Computed values

Crystal; Symmetry; Case; Theory; Remark; Result
yttrium aluminum oxide (Y4Al2O); -; (100) slab, ~11 Å thick, indexed on the ordered crystal's axes, outermost Y replaced by Sc; PBEsol; -; density of states within about 0.2 eV of the Fermi level 0.852 states/eV per atom
intermetallic Sc3NiZn2; P4/mmm, #123; (110) slab, thickness t = 4.6 Å; BEEF-vdW; -; density of states within about 0.2 eV of the Fermi level 1.343 states/eV per atom
intermetallic BaLa2Zn3; P4/mmm, #123; (101) slab, thickness t = 14.3 Å; HSE06; -; density of states within about 0.2 eV of the Fermi level 0.784 states/eV per atom
TaNb2Al; P4/mmm; (110) surface, 7.2 Å film; r²SCAN; -; density of states within about 0.2 eV of the Fermi level 1.101 states/eV per atom
intermetallic ScPd2Ga; P63/mmc, #194; (10-10) slab, thickness t = 7.4 Å; HSE06; -; density of states within about 0.2 eV of the Fermi level 0.547 states/eV per atom
intermetallic TaNb5Ru6; Immm, #71; (001) slab, thickness t = 12.6 Å; r2SCAN+SOC; -; density of states within about 0.2 eV of the Fermi level 0.829 states/eV per atom
intermetallic Ca3PdIn3Sn2; P-62m, #189; (10-10) slab, thickness t = 6.5 Å; HSE03; -; density of states within about 0.2 eV of the Fermi level 0.719 states/eV per atom
K2NbCl2Br4; C2/m; (001) surface, 5.9 Å film; PBEsol; -; density of states within about 0.2 eV of the Fermi level 1.079 states/eV per atom
Ni2GaGe2; Pmmn; (100) surface, 8.0 Å film; SG4; -; density of states within about 0.2 eV of the Fermi level 0.393 states/eV per atom
indium selenide (In3Se4); C2/m, #12; (110) slab, thickness t = 11.4 Å; PBEsol; -; density of states within about 0.2 eV of the Fermi level 0.238 states/eV per atom
SrCa2Zn3; P4/mmm; (110) surface, 5.2 Å film; r2SCAN+rVV10; -; density of states within about 0.2 eV of the Fermi level 0.679 states/eV per atom
Zr4CN3; P-3m1, #164; (10-10) slab, thickness t = 13.8 Å; PBEsol; -; density of states within about 0.2 eV of the Fermi level 0.362 states/eV per atom
intermetallic Co3PtNi3; P63/m, #176; (0001) slab, thickness t = 6.1 Å; r²SCAN; -; "density of states within about 0.2 eV of the Fermi level 1.065 states/eV per atom; spin polarisation near the Fermi level -69.82 %; largest spin moment on one atom 2.113 μB"
intermetallic MoNi8; I4/mmm, #139; (100) slab, thickness t = 14.9 Å; HSE06; doubtful: the cells may be in different spin or electronic states, so their differences needn't come from the stated change; density of states within about 0.2 eV of the Fermi level 0.644 states/eV per atom
VMoAs4; Cm; (010) surface, 4.9 Å film; LDA; -; density of states within about 0.2 eV of the Fermi level 0.709 states/eV per atom
intermetallic VMo; Fd-3m, #227; (311) slab, thickness t = 11.0 Å; PBEsol; -; density of states within about 0.2 eV of the Fermi level 0.946 states/eV per atom
intermetallic Mg2Ga2Al3; C2/m, #12; -; HSE06; -; density of states within about 0.2 eV of the Fermi level 0.236 states/eV per atom
intermetallic Mo3Ru2Ni; P-6m2, #187; (11-20) slab, thickness t = 5.4 Å; HISS; -; density of states within about 0.2 eV of the Fermi level 0.588 states/eV per atom
barium palladium indium germanide (BaPd2InGe); P4/nmm, #129; -; r2SCAN+D3(BJ)-ATM; -; density of states within about 0.2 eV of the Fermi level 0.594 states/eV per atom
niobium molybdenum nitride (NbMoN); P4/nmm, #129; -; HSE06; -; density of states within about 0.2 eV of the Fermi level 0.247 states/eV per atom
intermetallic TaNbWMo; P4mm, #99; (110) slab, thickness t = 4.5 Å; LDA; -; density of states within about 0.2 eV of the Fermi level 1.457 states/eV per atom
intermetallic Mg3Gd; Fm-3m, #225; -; optB86b-vdW+U+SOC; not the ground state; "density of states within about 0.2 eV of the Fermi level 0.465 states/eV per atom; largest spin moment on one atom 6.950 μB; largest orbital moment on one atom, in size 0.006 μB"
hafnium molybdenum germanide (Hf4MoGe3); I4/mcm, #140; (101) slab, thickness t = 4.7 Å; PBEsol; -; density of states within about 0.2 eV of the Fermi level 0.783 states/eV per atom
intermetallic V8Al; I4/mmm, #139; (110) slab, thickness t = 6.3 Å; r²SCAN; -; density of states within about 0.2 eV of the Fermi level 1.762 states/eV per atom
intermetallic LaSn; Cmcm, #63; (001) slab, thickness t = 6.6 Å; r2SCAN+SOC; -; density of states within about 0.2 eV of the Fermi level 1.164 states/eV per atom
calcium nickel carbide (Ca2NiC2); P-3m1, #164; -; PBEsol; -; "density of states within about 0.2 eV of the Fermi level 0.533 states/eV per atom; shear modulus (Hill average) 24.04 GPa; Young's modulus (Hill average) 65.58 GPa; elastic constant C11 101.2 GPa; elastic constant C12 48.44 GPa; elastic constant C13 28.15 GPa"
MgIrRhAl; F-43m; -; vdW-DF2; -; "density of states within about 0.2 eV of the Fermi level 0.292 states/eV per atom; mean Fermi velocity 8.661 10⁵ m/s; shear modulus (Hill average) 78.70 GPa; Young's modulus (Hill average) 200.6 GPa; elastic constant C11 255.8 GPa; elastic constant C12 94.68 GPa"
Hf4VC5; -; (001) film, about 11 Å thick ({100} on the underlying cubic axes), with Si for the outermost C; r²SCAN; doubtful; density of states within about 0.2 eV of the Fermi level 0.459 states/eV per atom
FeCoPt2; I4/mmm; (100) surface, 7.5 Å film; BEEF-vdW; -; "density of states within about 0.2 eV of the Fermi level 0.880 states/eV per atom; spin polarisation near the Fermi level -41.71 %; largest spin moment on one atom 3.123 μB"
HfMoGe; Pnma; (100) surface, 13.9 Å film; HSE12s; -; density of states within about 0.2 eV of the Fermi level 0.427 states/eV per atom
intermetallic ZrPd2Cu; -; (100) slab, thickness ≈ 8 Å, indexed as {110} in the underlying tetragonal cell, Ni substituted for the outermost Cu; r²SCAN; doubtful; density of states within about 0.2 eV of the Fermi level 0.856 states/eV per atom
intermetallic Fe2Co; Fmmm, #69; (001) slab, thickness t = 5.9 Å; r²SCAN; -; "density of states within about 0.2 eV of the Fermi level 0.646 states/eV per atom; spin polarisation near the Fermi level -60.35 %; largest spin moment on one atom 2.855 μB"